Simulation summary

Q: What does r2SCAN meta-GGA give for BaPd2InGa (P4/nmm)?
A: The unscreened free-carrier plasma energy ħω_p is 4.06 eV, the smallest eigenvalue of the unscreened plasma frequency tensor is 2.78 eV, the lowest plasmon energy is 10.36 eV, the plasmonic quality factor −ε1/ε2 at 633 nm is 0.86, the αs (opaque sample) is 34 % and the T_vis of a 10 nm film is 41 %.

Q: What does GW (G0W0 from r2SCAN) give for ZnBeTe2 (Pmn21)?
A: The calculated band gap Eg is 3.02 eV.

Q: What does r2SCAN meta-GGA give for BaBi6O4(AsO4)4 (P-1)?
A: The CBM effective mass is 1.20 m_0.

Q: What does r2SCAN meta-GGA give for BaMg2InGe (No. 107)?
A: The real permittivity ε′ at 633 nm is -0.22 and the absorptive part ε2 of the complex permittivity for 633 nm light is 20.

Q: What does r2SCAN meta-GGA give for La2MnRh3P4 (P-4m2)?
A: The total magnetic moment per atom is 0.00 μ_B/atom.

Q: What does r2SCAN meta-GGA give for NpZr3N6 (No. 148)?
A: The average partial charge on neptunium by Bader partitioning is 2.37 e, the average partial charge on zirconium by Bader partitioning is 2.39 e and the average partial charge on nitrogen by Bader partitioning is -1.59 e.

Q: What does r2SCAN+rVV10 give for Ba2BiAlS5 (No. 36)?
A: The CBM effective mass is 0.70 m_0.

Q: What does r2SCAN + SOC give for CrMnRuSi (F-43m)?
A: The m_orb(Cr) for M ∥ a is 0.006 μB, the m_orb(Mn) for M ∥ a is 0.013 μB, the m_orb(Ru) for M ∥ a is -0.036 μB and the m_orb(Si) for M ∥ a is 0.003 μB.

Task: estimate the r2SCAN meta-GGA result for BaPd2Ga (No. 59).
Answer: elastic modulus c44 15.1 GPa, elastic modulus c55 9.2 GPa and elastic modulus c66 28.9 GPa

Q: What does r2SCAN meta-GGA give for Sr2Cu6As3 (No. 189)?
A: The average imaginary part of the interband relative permittivity (800–2500 nm) is 11.

Task: estimate the r2SCAN meta-GGA result for BaIr2Si9 (No. 15).
Answer: band-gap shift per unit pressure 0.3 meV/GPa, calculated bandgap volume deformation potential αV -0.04 eV, calculated derivative of the smallest direct gap with respect to ln V 0.07 eV and bulk modulus B 131 GPa

Task: estimate the r2SCAN meta-GGA result for Ba3Sr3Ca8 (C2/m).
Answer: total magnetic moment per atom 0.06 μ_B/atom